Calculations on MoO2Cl2 adsorbed on a full inhibitor layer of trimethoxy(phenyl)silane (bound by SiPh(OMe)3 + H* → SiC8H11O2* + CH4O; 2.1 per nm²) on amorphous SiO₂ surface bearing 4.1 OH groups per nm² (1.45 nm² surface unit cell) with transition-state theory on r2SCAN+rVV10 (remark: not checked against measurements; one patch of a glass that a learned potential made; the slab has a lower form; with estimated vibrations) yield a Arrhenius activation energy of molecular desorption (400 °C) of 0.71 eV, a log10 of the prefactor of molecular desorption in s⁻¹ (400 °C) of 17.9, a log10 of the rate constant of molecular desorption in s⁻¹ (250 °C) of 11.0 and a log10 of the rate constant of molecular desorption in s⁻¹ (400 °C) of 12.6.
With transition-state theory on r2SCAN+rVV10, we obtain for MoCl5 adsorbed on a full inhibitor layer of dichlorodimethylsilane (bound by SiMe2Cl2 → SiC2H6* + 2 Cl*; 2.0 per nm²) on W (110), bare (1.48 nm² surface unit cell) (remark: not checked against measurements; the inhibitors move aside, over an unknown barrier; with estimated vibrations) a Arrhenius activation energy of molecular desorption (400 °C) of 2.71 eV, a log10 of the prefactor of molecular desorption in s⁻¹ (400 °C) of 18.7, a log10 of the rate constant of molecular desorption in s⁻¹ (250 °C) of -7.4, a log10 of the rate constant of molecular desorption in s⁻¹ (400 °C) of -1.6 and a log10 of the rate constant of molecular desorption in s⁻¹ (550 °C) of 2.1.
Calculations on isopropoxodimethylaluminium adsorbed on a full inhibitor layer of bis(dimethylamino)dimethylsilane (bound by SiMe2(NMe2)2 + H* → SiC4H12N* + C2H7N; 1.8 per nm²), less one molecule per cell, on amorphous Al2O3 with 7.2 OH per nm² (1.11 nm² cell) with transition-state theory on HSE06-D3(BJ)//r2SCAN+rVV10 (remark: not checked against measurements; one patch of a glass that a learned potential made; the slab has a lower form; with estimated vibrations) yield a Arrhenius activation energy of molecular desorption (250 °C) of 2.38 eV, a log10 of the rate constant of molecular desorption in s⁻¹ (150 °C) of -7.8, a log10 of the rate constant of molecular desorption in s⁻¹ (250 °C) of -2.3 and a log10 of the rate constant of molecular desorption in s⁻¹ (350 °C) of 1.3.
With transition-state theory on optB88-vdW//r2SCAN+rVV10, we obtain for RuO4 adsorbed on a full inhibitor layer of isopropanol (bound by iPrOH → C3H7O* + ½ H2; 3.8 per nm²) on Ru (0001), bare (1.57 nm² surface unit cell) (remark: not checked against measurements; the inhibitors move aside, over an unknown barrier; with estimated vibrations) a Arrhenius activation energy of molecular desorption (250 °C) of 4.12 eV, a log10 of the rate constant of molecular desorption in s⁻¹ (150 °C) of -31.9, a log10 of the rate constant of molecular desorption in s⁻¹ (250 °C) of -22.5 and a log10 of the rate constant of molecular desorption in s⁻¹ (350 °C) of -16.1.